Simulation summary

| crystal | symmetry | system | theory | remark | result |
|---|---|---|---|---|---|
| Zr4MoGa3 | I4/mcm, No. 140 | at p = 8 GPa | HSE12s | - | density of states within about 0.4 eV of the Fermi level 0.732 states/eV per atom |
| Pb2Sn2STe3 | P4mm, No. 99 | - | LDA | - | onset of strong absorption (10 per μm) 0.937 eV; reflectance at 589 nm 67.09 %; refractive index at 589 nm 4.604; refractive index at 193 nm 1.179; extinction coefficient at 193 nm 1.643 |
| MgFeSn | P4/nmm | spins up-up-down-down | PBEsol | doubtful | energy relative to the parallel start 33.46 meV per Fe atom |
| Pt2Pd3Cu | P4/mmm, No. 123 | ε_[100] = +1.6%, uniaxial | r2SCAN | - | lattice constant c 11.18 Å; density 14.76 g/cm³; mean distance to the nearest neighbour 2.681 Å; shortest distance from Cu to its first shell of neighbours 2.601 Å; longest distance from Cu to its first shell of neighbours 2.810 Å; mean transverse strain -0.610 % |
| TaNbCo2Ag4 | P-4m2, No. 115 | - | PBEsol | - | energy of formation 0.32 eV/atom |
| Lu2Os2O7 pyrochlore | - | - | PBEsol | - | density of states within about 0.4 eV of the Fermi level 0.624 states/eV per atom; spin polarisation near the Fermi level -13.64 %; largest spin moment on one atom 0.330 μB |
| NbP2 | C2/m | +3% biaxial strain in the (001) plane | PBEsol | - | volume 16.2 Å³/atom |
| Ni3Sb2 | Ibam | -1% biaxial strain in the (001) plane | PBEsol | - | density of states within about 0.2 eV of the Fermi level 0.490 states/eV per atom; energy relative to the unstrained cell 2.163 meV/atom; mean in-plane stress, positive in tension -2.300 GPa |
| C5As4 | R3c | - | PET-MAD-S 1.6+D3(BJ) (machine-learned potential) | - | energy of formation 1.43 eV/atom |
| V7Ga2O6 | C2/m | on the lattice of Ti7Ga2O6 | PBEsol | doubtful: the run may have ended in a false, metastable or unconverged electronic or spin state | net moment 0.17 μB/atom |
| CdHgZn3Se5 | Imm2, No. 44 | under biaxial strain of +3% in the (001) plane, other dimensions fixed | r2SCAN | - | mean electron mass 0.08 m_e |
| VSn3S7Se | P3m1, No. 156 | - | rVV10 | - | volume 22.7 Å³/atom |
| B7N3P3As | Imm2 | - | r2SCAN | - | longest distance from B to its first shell of neighbours 1.963 Å |
| LaPdCuLi | R3m, No. 160 | - | r2SCAN | - | volume 20.1 Å³/atom |
| Y2AgZn4Ga3 | P-4m2, No. 115 | - | PET-OMat-S (machine-learned potential) | - | shear modulus (Hill average) 31.08 GPa; Young's modulus (Hill average) 81.84 GPa; elastic constant C11 106.5 GPa; elastic constant C12 48.75 GPa; elastic constant C13 64.04 GPa; elastic constant C33 105.5 GPa |
| C28H16S2 | P21/c, No. 14 | at p = 3 GPa | SG4 | - | calculated band gap 1.49 eV |